HfMn2Cu2Zn [Imm2] was studied in HSE06 hybrid DFT, where its atomic volume equals 13.3 A^3/atom.
CdLi2I4 [#111] was studied in HSE06 hybrid DFT, where its E_f equals -1.17 eV/atom.
K2CsAsO4 [#121] (at 5 GPa) was studied in r²SCAN+D4, where its static εr equals 7.6.
Within PET-OMAD-S (machine-learned potential), Ga3In2N5 [#160] is found to have a bulk modulus of 154 GPa.
Within PET-MAD-S 1.6 (machine-learned potential), Zr8SeS3 [#44] is found to have an E_f of -1.18 eV/atom.
Zr4CN [#65] (-2% isotropic strain within the (010) plane) was studied in HSE06 hybrid DFT, where its wavenumber of the lowest-lying optical phonon at the Brillouin zone centre (negative if imaginary) equals 67.59 1/cm.
hcp Cd (-0.75% strain applied along the [11-20] axis) was studied in MACE-MPA-0 (machine-learned potential) (remark: without LO-TO splitting), where its highest phonon wavenumber at q = 0 (without LO–TO splitting) equals 84 1/cm.
chalcopyrite AlAgS2 [#122] (+2.4% isotropic strain within the (110) plane) was studied in r2SCAN meta-GGA, where its strain energy per atom equals 7.996 meV/atom and its mean biaxial stress (tension positive) equals 2.543 GPa.
AcLi2NaP2 [#164] was studied in r2SCAN meta-GGA, where its cell parameter a equals 4.407 angstrom, its unit-cell edge length c equals 7.252 angstrom, its crystal density equals 4.437 g/cm³ and its mean distance to the closest neighbouring atom equals 2.745 angstrom.
TlTeH [#2] (-0.8% isotropic strain within the (100) plane) was studied in rVV10, where its cell parameter a equals 4.570 angstrom, its lattice parameter b equals 4.520 angstrom, its unit-cell edge length c equals 9.836 angstrom, its crystal density equals 6.256 g/cm³, its mean distance to the closest neighbouring atom equals 2.220 angstrom and its min. H–1NN distance equals 0.754 angstrom.
WTaO4 [#113] was studied in r2SCAN meta-GGA, where its E_f equals -2.43 eV/atom.
As2SeSBr2 [#6] was studied in TASK, where its theoretical VBM–CBM gap equals 1.69 eV.
ZrNbAlC [P-3m1] was studied in SevenNet-0 (machine-learned potential), where its G_VRH equals 48.72 GPa, its VRH Young's modulus equals 129.9 GPa, its relative total energy (P63mc phase taken as zero) equals -3.39 meV/atom, its ν (Hill average) equals 0.333, its isotropic aggregate VP equals 5.830 km s⁻¹ and its polycrystalline shear wave velocity equals 2.914 km s⁻¹.
Within r²SCAN+D3(BJ), Al7InN5P3 [#6] is found to have an E_f of -0.84 eV/atom.
Within r2SCAN meta-GGA, Zn3Al2O6 [R3m] is found to have a hole effective mass (harmonic mean over directions) of 1.383 m_0.
TiS3 [#63] was studied in DFT-LDA, where its wavenumber of the lowest-lying optical phonon at the Brillouin zone centre (negative if imaginary) equals 55.29 1/cm.